Simulation summary

Within r2SCAN+rVV10, the etch step (*Ge)3Ge(NH2) + HCl(g) → (*Ge)2GeCl(NH2) + *GeH (HCl breaking the Ge-Ge back bond) on Ge(111) capped by a monolayer of H, one on each topmost Ge (1.25 nm^2 surface supercell) (remark: not checked against measurements) is found to have an energy of reaction, separated reactants to product of 0.28 eV.
IrCl(CO)3 + N2O → IrOCl(CO)3 + N2 (O transfer, gas phase) was studied in ωB97M-V//ωB97X-D3(BJ) (remark: this method missed its lab check on transition metals' reaction enthalpies; a species has a lower, rearranged form), where its Δ_rH(298 K) equals 2.8 kJ mol⁻¹, its Gibbs free energy of reaction at 100 °C and 1 bar equals 3.6 kJ mol⁻¹, its Gibbs free energy of reaction at 200 °C and 1 bar equals 3.6 kJ mol⁻¹, its Gibbs free energy of reaction at 300 °C and 1 bar equals 3.3 kJ mol⁻¹ and its Gibbs free energy of reaction at 400 °C and 1 bar equals 3.1 kJ mol⁻¹.